| Formula | Space group | Theory | States at Fermi level with spin-orbit coupling [per eV per atom] |
|---|---|---|---|
| SnSr$_{5}$Zn$_{2}$ | I4/mcm, No. 140 | DFT (r2SCAN) | 0.73 |
| AuPdPtV | P4mm, No. 99 | DFT (r2SCAN) | 0.81 |